{"compound": "Nb", "space_group": "Im-3m, No. 229", "system": "substitutional Os", "method": "DFT (r2SCAN)", "remark": "not checked against measurements", "Os defect formation energy (reference: elemental bulk Os) [eV]": -1.27}
{"compound": "V2N", "space_group": "P-31m, No. 162", "system": "Os in an interstitial position", "method": "DFT (r2SCAN)", "remark": "not checked against measurements", "Os defect formation energy (reference: elemental bulk Os) [eV]": 5.45}
{"compound": "GaP", "system": "substitutional Li impurity at the Ga site, charge -1, spin 1/2, about C3v symmetry, nucleus: Ga with 4 P at 2.31 to 2.38 Å, 4.6 Å from the atom with the most spin, mean of 6 alike", "method": "DD-PBE0 on HSE06 geometries", "remark": "the isotropic part lacks core polarization", "⁶⁹Ga isotropic hyperfine coupling [MHz]": -7.64, "⁶⁹Ga anisotropic hyperfine parameter b (A∥ = a + 2b) [MHz]": -0.22}
{"compound": "the aqueous cleavage of the Si-O bond of Si(CH3)(OH)2-OSiH3 (a cluster model of a low-k organosilicate) by OH⁻", "system": "6 further explicit waters, etchant at 1 mol/L, associative path", "method": "LC-ωPBE-D3(BJ)/SMD//B3LYP-D4", "remark": "this method missed its lab check", "Gibbs free energy of association of the separated reactants into the reactant complex at 25 °C [kJ/mol]": -14.8, "Gibbs energy of activation Δ‡G for TS1 measured from the isolated reactants (formation of the Si-O bond, 25 °C) [kJ/mol]": 50.4, "Gibbs energy of the addition intermediate at 25 °C measured from the isolated reactants [kJ/mol]": 29.2, "G(TS2) − G(separated reactants) for the Si–O bond-breaking step at 25 °C [kJ/mol]": 42.2, "relative free energy of the product complex (PC) at 25 °C, with the sum of the isolated reactants set to zero [kJ/mol]": -11.5}